crystal	system	functional	remark	result
the gas-phase ion-pair formation e⁻ + NbPhF4 → NbPhF3⁺ + F⁻ + e⁻	-	B2GP-PLYP-D3(BJ)//ωB97X-D3(BJ)	not checked against measurements	Eth (thermochemical, 0 K) 9.03 eV
near-interfacial Ti atom occupying one Si site in a stack of SiO2 on the polar planes of 4H-SiC	1.3 Å into the 4H-SiC from interface 2, the C face, (000-1), of 4H-SiC against SiO2, at a site bonded to 4 C, Fermi level at the VBM of 4H-SiC, against hcp Ti and Si	DFT-HSE06	one site in one model; a hybrid's energy for a metal is a doubtful reference; not checked against measurements	formation energy of the +1 charge state 1.00 eV; formation energy of the 0 charge state 1.16 eV; formation energy of the -1 charge state 4.18 eV
Ga interstitial near the amorphous Al2O3/amorphous InGa3Zn2O8 interface	1.8 Å into the amorphous InGa3Zn2O8 from interface 1, bonded to 4 O at charge +3, bonded to 3 O + 1 Zn at charge +1	HISS	one site in one model; shallow levels aren't counted; includes a wider rearrangement of the stack; its depth differs with its charge	thermodynamically stable charge state with EF at the valence band maximum of amorphous InGa3Zn2O8 3 e; equilibrium charge state at EF = EC in a-InGa3Zn2O8 1 e
third intermediate in the aqueous cleavage of the Si-Si bond of SiF3-SiH3 (a cluster model of silicon) by NH2O⁻	3 further explicit waters, etchant at 1 mol/L, associative path; at this point: adduct	ωB97M-V/SMD//B3LYP-D4	-	Wiberg bond order between the central Si and the leaving Si 0.88; IAO-derived charge of the silicon center 1.64 e; IAO charge on the leaving Si 0.26 e; Wiberg bond index of the newly formed Si–O bond 0.74
Pd segregant at the Ti-terminated Rh(111)/TiN(111) coincidence interface	one solute atom per 1.00 nm², matched at 16:13 surface cells, rotated by 13.9°, TiN strained by -0.4% and -0.4%	DFT-PBEsol	the same calculation in r2SCAN missed its lab check; an idealized interface, with no sites tried inside the TiN; the conductor would break within itself first	ΔW_sep per solute atom (Rice-Wang), solute on the TiN fracture surface, negative for embrittlement -0.66 eV
reaction of adsorbed Mo(C6H6)(CO)3 with adsorbed O to give adsorbed Mo(C6H6)(CO)2 and adsorbed CO2 on Mo(110) pre-covered with 9.1 O atoms per nm²	1.75 nm² cell	RPBE//rev-vdW-DF2	the barrier may be far too high, as the path may not begin at the reactant's lowest pose	activation energy Ea (reference: reactants adsorbed separately) 4.88 eV
gaseous SbCl3(NMe3)	name: trichloro(trimethylamine)antimony	ωB97M-V//ωB97X-D3(BJ)	-	N 2p character of the orbital vacated on vertical ionization 33 %; Cl 3p character of the orbital vacated on vertical ionization 24 %; Sb 5s character of the orbital vacated on vertical ionization 13 %; Sb 5p character of the orbital vacated on vertical ionization 13 %; H 1s character of the orbital vacated on vertical ionization 9 %; RMS radius of the orbital vacated by vertical ionization 2.5 angstrom
SnO2 (P42/mnm) with I on 3.12% of the O sites (1.7×10²¹ cm⁻³)	periodic array of neutral dopants, at the undoped r2SCAN lattice, site symmetry m, no spin-orbit coupling	LAK on r2SCAN geometries	not checked against measurements; the host is distorted throughout the cell; another form is close in energy, and other methods may prefer it	VBM shift upon doping, with host-core alignment -0.224 eV; unfolded weight at the valence band edge Ev 65 %; projection of the VBM state onto I 4.7 %; conduction-band shift ΔEc relative to the undoped crystal, aligned at the host cores 0.038 eV; CBM spectral weight 93 %; I contribution to the conduction band minimum 2.9 %
clean h-La2O3(0001) surface	surface O atom (bonded to O and 3 La; 1.4 Å below the adsorbate-free surface's top heavy atom) beside reacted F2 (split into 2 × F (on La)), coverage 0.83 per nm²	r2SCAN ΔSCF on r2SCAN+rVV10 geometries	its lab check passed, but had no case like this; other products may be lower; a little less sure, as it converged slowly	O 1s core ionization energy (relative to the vacuum level of the surface with no adsorbate, calibrated using one experimental peak) 536.18 eV
amorphous HfO2 with 6.7 OH per nm²	band of the Mo-O stretch of O bonded to Mo (one mode per cell) at the reacting site after the step O-H* + MoO2Cl2 → O-MoO2Cl* + HCl, 1.2 nm² cell	rev-vdW-DF2	not checked against measurements; one small patch, and a learned potential made the glass; the product may have lower forms	integrated IR absorption intensity per cell, polarised along the surface normal 86 km/mol
gaseous As(NHMe)3	name: tris(methylamino)arsine	B2GP-PLYP-D3(BJ)//ωB97X-D3(BJ)	not checked against measurements	vertical ionization potential 8.18 eV; adiabatic ionisation potential (AIP) 7.52 eV
Hf0.75Zr0.25O2:Ti (Pca2₁, Ti on 3.12% of cation sites)	stress-free, one quasi-random Hf23Zr8TiO64 cell, uniform polarization reversal through the tetragonal structure	DFT (LDA)	the same calculation in r2SCAN+rVV10 missed its lab check; real films switch at far lower fields	forward-switching intrinsic Ec, from the steepest gradient of the energy–polarization path 15.9 MV/cm; backward intrinsic coercive field (maximum-slope estimate from the switching path) 15.8 MV/cm